Simulation summary

formula, space group, functional, Drude plasma energy ħΩ_p [eV], root mean square (RMS) electron velocity on the Fermi surface [×10⁵ m/s], ρ·λ [×10⁻¹⁶ Ω m²], lowest free-carrier plasma energy [eV], maximum plasma energy ħω_p [eV], ρλ product along the best axis [×10⁻¹⁶ Ω m²]
Sc4Zn2Al5, P2/m, DFT-r2SCAN, 3.73, 3.91, 15.4, 3.23, 4.43, 12.2
Sr3HfRuO7, I4mm, DFT-r2SCAN, 1.86, 2.94, 47.6, 0.16, 2.27, 31.9
Nb6VCu, I4/mmm, DFT-r2SCAN, 4.09, 3.65, 11.9, 2.77, 4.61, 9.47
CoRuIr3, C2/m, DFT-r2SCAN, 5.45, 4.19, 7.58, 4.48, 6.55, 5.61